DFT results

According to PBEsol, ordered Hf0.5Zr0.5O2 (space group #65) (+3% biaxial strain parallel to (001), zero out-of-plane strain) has an energy relative to the unstrained cell of 28.81 meV/atom and a mean in-plane stress, positive in tension of 11.78 GPa.

At the SevenNet-0 (machine-learned potential) level, LiNiP2O7 (space group #5) (+0.8% isotropic strain within the (100) plane) shows an energy relative to the unstrained cell of 0.520 meV/atom and a mean in-plane stress, positive in tension of 0.954 GPa.

According to MEAM (force field), MgLi2 (space group #227) (-1% isotropic strain within the (001) plane) has an energy relative to the unstrained cell of 0.312 meV/atom and a mean in-plane stress, positive in tension of -0.245 GPa.

At the LAK level, fluorite CeO2 (+1.5% biaxial strain parallel to (111), zero out-of-plane strain) shows an energy relative to the unstrained cell of 6.086 meV/atom and a mean in-plane stress, positive in tension of 5.418 GPa.

At the BKS (force field) level, rutile-type SiO2 (-3.6% [110] uniaxial strain, lateral dimensions fixed) shows an energy relative to the unstrained cell of 25.10 meV/atom and a uniaxial stress, positive in tension of -30.96 GPa.

At the GFN1-xTB (tight binding) level, ordered Sn0.3Ge0.4Si0.3 (space group #160) (+1.8% shear, axes [1-100] and [0001]) shows an energy relative to the unstrained cell of 0.570 meV/atom and a shear stress of 0.388 GPa.

At the PBEsol level, chalcopyrite CdSnSb2 (+1.5% biaxial strain parallel to (001), zero out-of-plane strain) shows an energy relative to the unstrained cell of 3.631 meV/atom and a mean in-plane stress, positive in tension of 1.351 GPa.

According to SevenNet-l3i5 (machine-learned potential), WSiC2 (space group Pm) (+1.5% uniaxial strain along [010]) has an energy relative to the unstrained cell of 1.920 meV/atom and a uniaxial stress, positive in tension of 3.465 GPa.

At the rigid-ion Morse (force field) level, Ti2SiO6 (space group #5) (uniaxial strain ε = -2% along [001]) shows an energy relative to the unstrained cell of 0.733 meV/atom and a uniaxial stress, positive in tension of -0.687 GPa.

At the PET-MAD-S 1.6+D3(BJ) (machine-learned potential) level, HfZr3O8 (space group P-4m2) (+2% uniaxial strain along [110], other dimensions held) shows an energy relative to the unstrained cell of 6.514 meV/atom and a uniaxial stress, positive in tension of 9.187 GPa.

At the PET-MAD-S 1.6 (machine-learned potential) level, Hf2Nb3CN4 (space group #8) (+3% shear, axes [001] and [010]) shows an energy relative to the unstrained cell of 5.968 meV/atom and a shear stress of 5.543 GPa.

At the CHGNet 0.3.0 (machine-learned potential) level, YNbPtZn (space group #6) (-0.5% isotropic strain within the (001) plane) (remark: doubtful: it relaxed to a cell whose proportions differ from the given one's by over 8%) shows an energy relative to the unstrained cell of 0.422 meV/atom and a mean in-plane stress, positive in tension of -0.630 GPa.

According to EAM (force field), α-Ti (-1.6% isotropic strain within the (0001) plane) has an energy relative to the unstrained cell of 5.648 meV/atom and a mean in-plane stress, positive in tension of -3.422 GPa.

According to PBEsol, In2AlAsSb2 (space group #156) (+1.6% biaxial strain parallel to (0001), zero out-of-plane strain) has an energy relative to the unstrained cell of 5.356 meV/atom and a mean in-plane stress, positive in tension of 1.706 GPa.

According to optB88-vdW, ordered In0.25Ga0.75P0.75Sb0.25 (space group #25) (uniaxial strain ε = -1.2% along [100]) has an energy relative to the unstrained cell of 1.100 meV/atom and a uniaxial stress, positive in tension of -1.167 GPa.

According to CHGNet 0.3.0 (machine-learned potential), Fe2Co3PtNi2 (space group #47) (-2% isotropic strain within the (001) plane) has an energy relative to the unstrained cell of 2.181 meV/atom and a mean in-plane stress, positive in tension of -1.688 GPa.

According to SevenNet-0 (machine-learned potential), In2GaAlAs4 (space group Pm) (+2% biaxial strain in the (001) plane, other dimensions held) has an energy relative to the unstrained cell of 7.586 meV/atom and a mean in-plane stress, positive in tension of 2.187 GPa.

At the r2SCAN level, LiAuSb (space group P4/nmm) (-3% biaxial strain in the (100) plane) (remark: doubtful) shows an energy relative to the unstrained cell of 11.03 meV/atom.

According to PBEsol, ScInN2 (space group P4/mmm) (-0.5% uniaxial strain along [100]) has an energy relative to the unstrained cell of 0.331 meV/atom and a uniaxial stress, positive in tension of -1.662 GPa.

According to LDA, ordered Sn0.5Ge0.5Se (space group #26) (uniaxial strain ε = -3% along [100]) has an energy relative to the unstrained cell of 4.412 meV/atom and a uniaxial stress, positive in tension of -1.986 GPa.

At the PET-MAD-S 1.6+D3(BJ) (machine-learned potential) level, NbP (space group #109) (-3% isotropic strain within the (100) plane) shows an energy relative to the unstrained cell of 26.58 meV/atom and a mean in-plane stress, positive in tension of -9.363 GPa.

According to PBEsol+D3(BJ), zinc-blende CdS (space group F-43m) (+3% uniaxial strain along [001]) has an energy relative to the unstrained cell of 1.864 meV/atom and a uniaxial stress, positive in tension of 0.881 GPa.

At the PET-OMat-S (machine-learned potential) level, In3GaAl2N6 (space group #8) (uniaxial strain ε = -3% along [100]) shows an energy relative to the unstrained cell of 7.782 meV/atom and a uniaxial stress, positive in tension of -6.052 GPa.

According to CHGNet 0.3.0 (machine-learned potential), an ultrathin sheet of MnTiCl6 (in-plane ε_xx = ε_yy = -1.2%) has an energy relative to the unstrained cell of 1.119 meV/atom and a mean in-plane stress, positive in tension of -0.321 N/m.